Calculated properties

According to r2SCAN+rVV10, a surface Rh atom (bonded to 9 Rh, and to I and Ti of the adsorbate; 0.1 Å above the adsorbate-free surface's top heavy atom; one of 4 alike) beside intact adsorbed TiI4 on pristine rhodium (111) substrate (surface coverage 1.01 nm⁻²) (remark: partly dissociated, with a bond stretched by over 18%; at best metastable, as a reacted form is lower) has a smallest bond length d(Rh–Rh) of 2.66 angstrom, a length of the longest rhodium–rhodium bond of 2.75 angstrom, a d(Rh–I_ads) of 2.63 angstrom and a d(Rh–Ti_ads) of 2.74 angstrom.